Within r2SCAN, N substituting for C (site 3 of 3) in C5Ta2Zr3 (R-3m) (x_N = 20%) is found to have a lattice parameter a of 3.236 Å, a c-axis lattice parameter of 39.73 Å, an average distance from the impurity site to the 6 nearest atoms of 2.322 Å and a volumetric strain based on volume per atom of -1.486 %. TiSnS3Se (P3m1) was studied in r2SCAN, where its computed largest eigenvalue gap in the neighborhood of the Fermi level equals 0.245 eV and its computed energy separation between the highest filled and lowest empty states equals 0.245 eV.